Formula	Symmetry	Theory	Result
YGeS	No. 129	r2SCAN	field gradient Vzz (Y) 2.51 ×10²¹ V/m²; field gradient's asymmetry (Y) 0.00; field gradient Vzz (Ge) -13.8 ×10²¹ V/m²; field gradient's asymmetry (Ge) 0.00; quadrupole coupling size (Ge) 65.3 MHz; highest NQR line (Ge) 10.9 MHz
Rb2PbHgF6	Fm-3m	r2SCAN	theoretical least direct gap 3.17 eV; theoretical band gap with spin-orbit coupling 2.29 eV
Ni2Ra2RbF9	No. 160	r²SCAN+U	sizes of spin moments (with spin-orbit coupling, Ni) 1.72 μB
Ga2Rb2Sb2Se	No. 12	r²SCAN+rVV10	energy above hull 58 meV/atom; cohesive energy 2.91 eV/atom; density 4.56 g/cm³; formation energy with spin-orbit coupling -0.622 eV/atom
NiFe	No. 227	r2SCAN	electrons per atom (filled shells, Fe 3d) 6.7; band centre from the Fermi level (filled shells, Fe 3d) -2.95 eV; electrons per atom (filled shells, Ni 3d) 8.8; band centre from the Fermi level (filled shells, Ni 3d) -2.29 eV
CsNi(CN)2Br	I4/mmm	r2SCAN	largest spin moment within a sphere 1.60 μB
InNi2Lu2	No. 65	r2SCAN	bulk modulus 92 GPa
Li2PoBr6	No. 162	r²SCAN shifted to the HSE06 gap+SOC	theoretical onset above band gap 0.00 eV; onset of direct absorption at 10 per μm 2.47 eV; direct absorption at 589 nm 0.00 per μm; efficiency of an ideal solar cell 0.5 μm thick by direct absorption 17.8 %
PrCuSe2	P21/c	r²SCAN shifted to the HSE06 gap	refractive index at long wavelengths 2.99; electronic permittivity 8.91; refractive index at 589 nm 3.42; birefringence at long wavelengths 0.151; birefringence at 589 nm 0.346; onset of direct absorption at 1 per μm 1.66 eV
Ag2TlAsCl6	No. 146	r²SCAN+rVV10	hole mass (in the ab plane) 2.2 m_e; hole mass (along c) 1.7 m_e
Ti6Bi7YO24	No. 1	r2SCAN	shear modulus 55.4 GPa; Young's modulus 138 GPa; Poisson ratio 0.24; density 7.58 g/cm³; hydrostatic bulk modulus 85.9 GPa; universal anisotropy index 0.55
Sn2Ca5As6	No. 55	r²SCAN+rVV10	formation energy -1.04 eV per atom
C12H12BrIO2	No. 2	r²SCAN+rVV10	volume 11.4 Å³ per atom
AlRhCoTi	No. 216	r2SCAN	net magnetic moment 0.00 μB per atom
Ca2Pd4CuSb3	P-4m2	r2SCAN	reflectance (450 nm) 45 %; reflectance (550 nm) 49 %; reflectance (633 nm) 52 %; reflectance (650 nm) 52 %
(NH4)2Mg3(SO4)3(OH)2·2H2O	No. 36	r²SCAN+rVV10	energy above hull 0.0 meV/atom; cohesive energy 4.19 eV/atom; density 2.37 g/cm³